fluorinated α-Al2O3(0001), with 10.2 F per nm², reaction Al* + THF(g) → Al(THF)* at a top Al atom (originally bonded to 3 F and 3 O), in a rebuilt form of the surface, 1.37 nm² cell / rev-vdW-DF2//r2SCAN+rVV10 (remark: not checked against measurements; the surface has many rebuilt forms, and lower ones may exist) / ligand-uptake reaction energy: -2.08 eV
α-cristobalite SiO2(101) with 4.9 single silanols per nm², reaction O-Si(OEt)3* + H2 → O-SiH(OEt)2* + EtOH (co-reactant's ligand exchange; following O-H* + Si(OEt)4 → O-Si(OEt)3* + EtOH; the grafted Si is bonded to one O of the surface), 1.63 nm² cell / transition-state theory on HSE06-D3(BJ)//r2SCAN+rVV10 (remark: r2SCAN+rVV10 missed its lab check on barriers) / log10 of the barrier-crossing rate in s⁻¹ per vacant site from the gas phase at 100 °C and 1 Torr: -23.9 / log10 of the barrier-crossing rate in s⁻¹ per vacant site from the gas phase at 200 °C and 1 Torr: -18.0 / log10 of the barrier-crossing rate in s⁻¹ per vacant site from the gas phase at 300 °C and 1 Torr: -14.2 / log10 of the barrier-crossing rate in s⁻¹ per vacant site from the gas phase at 400 °C and 1 Torr: -11.5
aqueous-phase oxidation of AlCl₂(H₂O)-PH₂ (a model cluster for AlP) with Br₂ at the Al-P bond, 3 further explicit waters, etchant at 1 mol/L, multistep oxidation / ωB97M-V/C-PCM//B3LYP-D4 (remark: this method missed its lab check; the change with temperature is unreliable; rough, as its top isn't a saddle; the metal has fewer neighbors than in many solids, so may react far more easily than its film; the metal may hold too few waters; ωB97M-V's barriers on metals are below measured ones) / log10 of the pseudo-first-order Eyring rate constant per bond in s⁻¹ at 80 °C and 1 mol/L etchant: 12.1
baddeleyite-type (P21/c) ZrO₂ with Mg substituting 3.12% of the cations, dopant-compensating vacancies on 1.56% of the O sites and additional uncompensated vacancies on 3.12% of the O sites, stress-free, one quasi-random Zr31MgO61 cell / r2SCAN+rVV10 (remark: not checked against measurements) / total energy difference with respect to the polar Pca2_1 polymorph: -25.2 meV per formula unit
polar orthorhombic (Pca21) Hf₀.₅Zr₀.₅O₂ with Er on 6.25% of the cation sites and compensating vacancies on 1.56% of the O sites, (001) film at -2% biaxial strain, one quasi-random Hf15Zr15Er2O63 cell, lowest unconstrained path found for polarization reversal in 32 formula units / LDA (remark: not checked against measurements; the path passes a structure below both polar states) / barrier height for polarization switching: 30.9 meV per formula unit
Si monovacancy near the interface between Si₂N₂O and Si(001), 9.0 Å into the Si from interface 2, at a site bonded to 4 Si / HISS (remark: one site in one model; the defect moves or rebonds away from this site; a broken-symmetry spin state; the same calculation in HSE06 missed its lab check) / thermodynamic transition level ε(0/-1) relative to the Si valence band maximum: 1.00 eV
Si dangling bond (backed by two O and one Si) with Al in place of the Si near the interface of SiO2 on Si(001) (model 2), 0.9 Å into the amorphous SiO2 from interface 1 / TASK (remark: one site in one model; one charge is only metastable; the defect moves or rebonds away from this site; the carrier is trapped on other atoms nearby; the same calculation in HSE06 missed its lab check) / thermodynamic transition level ε(-1/-2) relative to the Si valence band maximum: 1.25 eV
SiF₂N(CH₃)₂ adsorbate on a Si/Ti-terminated (131) slab of C54-type TiSi₂ (bulk axes a < b < c) / r2SCAN+rVV10//rev-vdW-DF2 (remark: the same calculation in rev-vdW-DF2 missed its lab check) / formation energy relative to CH₄(g), NH₃(g), SiH₄(g), HF(g) and H₂(g): -3.30 eV
rhombohedral perovskite AlLaO₃, Mn_Al defect, in its lowest form at each charge / DD-r2SCAN (remark: rough, as the host's stress is far from linear; the supercell may bias an open shell's anisotropy; not checked against measurements) / lowest principal value of the defect elastic dipole, q = +1, Fermi energy at the valence-band maximum (expansion positive): 0.9 eV / P_2 (principal elastic dipole components ordered P_1 ≤ P_2 ≤ P_3, positive = expansive), q = +1, E_F = E_VBM: 1.3 eV / largest eigenvalue of the defect force-dipole tensor at charge +1, with the Fermi level at the valence band edge (positive when the defect expands the lattice): 1.3 eV
Ir(100) slab with a CH₃O adsorbate layer, 1.19 nm² cell / r2SCAN+rVV10//rev-vdW-DF2 (remark: at best metastable in rev-vdW-DF2; a forced packing, past saturation) / average formation energy ΔE_form per adsorbed species at 11.8 adsorbates/nm², with gaseous CH₄, H₂O and H₂ as references: 1.62 eV
Pr-doped tetragonal (P42/nmc) Hf₀.₅Zr₀.₅O₂ with Pr on 18.8% of cation sites and compensating vacancies on 4.69% of O sites, stress-free, one quasi-random Hf13Zr13Pr6O61 cell / r2SCAN+rVV10 (remark: this method missed its lab check; the tetragonal cell is distorted, and is tetragonal only on average; the cell is held, and may deform if free; nearer to cubic than to tetragonal) / mean static k value at fixed strain: 31.6 / lowest principal clamped static permittivity ε^S: 26.9 / intermediate principal value of the clamped static dielectric tensor: 30.8 / highest principal static relative permittivity at constant strain: 37.1
amorphous indium gallium oxide with an atomic In:Ga ratio of 1:1, O atom (of a hydroxyl; neighbours Ga at 1.92 Å (which has 4 O), Ga at 1.98 Å (4 O); H at 0.977 Å; 0.98 Å from the defect) at interstitial H (charge +1; as a hydroxyl; nearest metals Ga at 2.4 Å, Ga at 2.5 Å, Ga at 2.5 Å, Ga at 2.6 Å and In at 3.2 Å) / LAK on r2SCAN geometries (remark: such values missed their lab check; a learned potential made the glass) / ¹⁷O NMR quadrupolar coupling parameter C_Q: 6.00 MHz / asymmetry parameter of the nuclear quadrupole interaction: 0.84
ZrHI₃* → ZrI₃* + H* on the Al-terminated D0₂₃ ZrAl₃(110) surface / RPBE//rev-vdW-DF2 / transition-state energy relative to the adsorbed reactant: 0.50 eV
N vacancy in the interfacial region of the h-BN/ML-WSe₂ stack, 5.1 Å into the h-BN from interface 1, at a site bonded to 3 B / HISS (remark: one site in one model; one charge is only metastable; includes a wider rearrangement of the stack; the same calculation in HSE06 missed its lab check) / E_t − E_V (+1/0, ML WSe₂): 1.98 eV
a-InGaZnO₄ with 6.9 surface OH sites per nm², band of the bend of OH bonded to Ga and In (mixed with the bend of NH bonded to C and Si; the lower in wavenumber of 2 such; one mode per cell) at the reacting site before the step O-H* + O-SiH2(NHtBu)* → (O)2SiH2* + tBuNH2 (earlier: SiH2(NHtBu)2 binds at O-H and loses NHtBu as tBuNH2), 1.2 nm² cell / r2SCAN+rVV10 (remark: one small patch, and a learned potential made the glass) / contrib. of named motion to band: 48 %
cubic NbC [Fm3̄m], O hopping between interstitial positions, at rest O takes a site of C and pushes that atom out, under 1 bar of O2, as if the solution stayed dilute and no compound formed / r2SCAN + harmonic transition-state theory (remark: not checked against measurements; the defect's cell may have distorted, which slightly raises its energy; reaching this path from the most stable site may cost more) / log10 permeability in atoms/(m·s) at 100 °C: -19.2 / log10 permeability in atoms/(m·s) at 400 °C: -2.7 / log10 permeability in atoms/(m·s) at 800 °C: 5.0
monoclinic ZrO2 [P21/c], C on O's site next to Hf on Zr's site, charge +3, spin 1/2, on the O site with 3 Zr at a mean 2.09 Å, about C1 symmetry, nucleus: Zr with 6 O at 2.06 to 2.21 Å and 1 C at 2.33 Å, 2.33 Å from the atom with the most spin / HSE06 (remark: the isotropic part is numerically unsure by about 3 MHz; the isotropic part lacks core polarization) / ⁹¹Zr hyperfine interaction tensor eigenvalue closest to zero: 5.30 MHz / intermediate-magnitude principal value of the ⁹¹Zr hyperfine tensor: 14.4 MHz / ⁹¹Zr principal hyperfine coupling constant of largest magnitude: -26.1 MHz
cubic AlIr [Pm3̄m], Cr_Ir defect / PBEsol on r2SCAN geometries (remark: not checked against measurements) / heat of solution of chromium (references: bulk Cr and bulk Ir): 1.42 eV
Si(110), with one H on each top Si atom, etch step (*Si)(*SiH)2Si• + PF5(g) → (*Si)(*SiH)2SiF + PF4(g) (the dangling bond taking F from PF5), 1.25 nm² cell / r2SCAN+rVV10 / Si-F distance at the transition state (a bond that the reaction forms): 2.08 Å / fluorine–phosphorus separation in the transition state for the bond that breaks: 1.80 angstrom / lower-bound value of the transition structure's imaginary frequency: 208 cm^-1
the reaction SiH2I2* → SiH2I* + I* on Si-terminated PtSi(011) (axes b < a < c) precovered with 3.8 CH3 per nm², 1.58 nm² cell / harmonic transition-state theory on rev-vdW-DF2 (remark: this method missed its lab check on clean surfaces' barriers) / log10 of the rate constant of the forward reaction in s⁻¹ at 200 °C: 11.6 / log10 of the rate constant of the forward reaction in s⁻¹ at 300 °C: 11.8 / log10 of the rate constant of the forward reaction in s⁻¹ at 400 °C: 11.9 / common logarithm of the rate constant of the back reaction in s⁻¹ per site, at 300 °C and unit coverages: -2.0 / log10(reaction probability per collision from the gas) at 300 °C, site blocking by the layer ignored: -0.5
the aqueous cleavage of the Si-C bond of Si(OH)3-CF3 (a cluster model of a low-k film, as made or after a plasma) by acid hydrolysis with H3O⁺, 3 further explicit waters, etchant at 1 mol/L, an alternative to the lowest path found, associative path / LC-ωPBE-D3(BJ)/SMD//B3LYP-D4 (remark: this method missed its lab check; probably too high, as the hydronium must stay beside the bond) / ΔG‡ at 25 °C (maximum rise in G from the reactants or any prior minimum): 170.2 kJ mol⁻¹
beta-SiC, Ga_Si defect, 3C polytype, charge 0, spin 1/2, about C3v symmetry / r2SCAN on HSE06 geometries / net unpaired spin on all carbon atoms combined: 0.94 electrons / net unpaired spin on all gallium atoms combined: 0.03 electrons / net unpaired spin on all silicon atoms combined: 0.04 electrons
cubic Al [Fm3̄m], randomly distributed Nb_Al substitutional defects, 2.9 per 100 lattice sites / LDA on PBEsol geometries / density of states at the Fermi level: 0.41 states/(eV atom)
otherwise bare Ge(001)-(2×1), reaction NH* → N* + H* (decomposition of an adsorbed fragment; the group's H moves to a surface Ge atom that is two bonds from its site) bridging the two atoms of one dimer (Ge and Ge), 2.56 nm² cell / r2SCAN+rVV10 (remark: other bonds change too; the surface rearranged as it relaxed) / zero-point-energy correction to the energy barrier from the initial state of the path: -0.17 eV